First-principles data

The recoil ejection of MoH from the surface of surface obtained by adding 21.5 H atoms per nm² to bare Mo(110) (kick along the outward normal to the group MoH as a whole with ligands that it shared with its neighbours, which has 10 Mo-Mo, 3 Mo-H and 1 H-Mo bonds to the surface and whose Mo lies 1.17 Å below the highest atom, 0.84 nm² cell at 0 K, one trajectory after a recoil of 10.29 eV, the departing fragment being the kicked atoms with any ligands that hung on them, less any that have broken away) was studied in r²SCAN molecular dynamics, where its kinetic energy of the departing fragment along the normal (at 13.2 fs) equals 8.69 eV, its kinetic energy of the departing fragment along the normal (at 23.99 fs) equals 7.89 eV, its kinetic energy of the departing fragment along the normal (at 36.86 fs) equals 6.89 eV, its kinetic energy of the departing fragment along the normal (at 52.11 fs) equals 5.68 eV, its kinetic energy of the departing fragment along the normal (at 67.51 fs) equals 4.29 eV and its kinetic energy of the departing fragment along the normal (at 87.31 fs) equals 2.51 eV.
a bilayer of GaSe-type Ga2SSe (S-Ga-Ga-Se from the bottom) on GaSe in AbbA AbbA stacking (sites lettered from the bottom, anions in capitals, strained to a common lattice) was studied in DFT (LDA) (remark: not checked against measurements), where its energy relative to AbbA BccB stacking equals 58.91 meV per unit cell, its interlayer spacing between the facing atomic planes equals 3.778 Å and its electrostatic potential step (vacuum above minus below) equals 238.7 mV.
Within PBEsol on HSE06 geometries, Nb on Zr's site next to Sc on Zr's site in monoclinic ZrO2 [P21/c] (charge +1, spin 1/2, about C1 symmetry, nucleus: Nb with 7 O at 1.87 to 2.32 Å, part of the defect, 4.27 Å from the atom with the most spin) (remark: not checked against measurements; a lower, rearranged state exists) is found to have a quadrupole coupling eQVzz/h of ⁹³Nb of -57.8 MHz.
Within LAK on r²SCAN geometries, an O atom (bonded to 4 In at 2.14 to 2.28 Å) in a-In–Ga–Zn–O with cation ratio In:Ga:Zn = 10:1:1 (defect-free, quenched sample 6) (remark: such values missed their lab check; a learned potential made the glass) is found to have a quadrupole coupling C_Q of ¹⁷O of 3.23 MHz.
gaseous BaH (name: barium monohydride) was studied in binary-encounter-Bethe (BEB) theory on G0W0 levels//ωB97X-D3(BJ) (remark: not checked against measurements; too low, as an outer core shell is left out), where its electron-impact ionization rate coefficient (Maxwellian electrons, kT = 2 eV) equals 7.3e-15 m³/s, its electron-impact ionization rate coefficient (Maxwellian electrons, kT = 3 eV) equals 2.2e-14 m³/s, its electron-impact ionization rate coefficient (Maxwellian electrons, kT = 5 eV) equals 6e-14 m³/s and its electron-impact ionization rate coefficient (Maxwellian electrons, kT = 10 eV) equals 1.4e-13 m³/s.
the reactant complex of the gas-phase ligand exchange Rh(acac)(cod) + AlCl3 → Rh(cod)Cl + Al(acac)Cl2 (singlet; acac: acetylacetonate, cod: 1,5-cyclooctadiene) was studied in ωB97X-D3(BJ), where its entropy at 298 K and 1 bar relative to the separated reactants equals -175.7 J/(mol K) and its total Hirshfeld charge on the first reactant's atoms equals 0.34 e.
One impact of a neutral 25 eV Ar atom on SiO2 α-quartz (0001) with 9.7 geminal Si–OH per nm², following replacement of 9.7 OH per nm² with Cl (incident along the normal, aimed at a point 0.1 Å from the highest Si atom, on a line that passes 1.31 Å from Cl 1.5 Å above the top and 0.10 Å from Si at the top, slab at 0 K, at the moment of the greatest force on the projectile) was studied in RPBE on r²SCAN geometries (remark: not checked against measurements; one trajectory, not a mean), where its potential energy (relative to the slab at rest and the projectile far away) equals 7.88 eV.
Within DD-PBE0, an O vacancy holding two H in amorphous InGaZnO4 (cooled at 3 K/ps) (remark: a learned potential made the glass; not checked against measurements; in r2SCAN it would probably ionise first at some sites) is found to have a standard deviation over sites of the lowest single-hop barrier (charge 0, from two H on metals to H2) of 0.30 eV.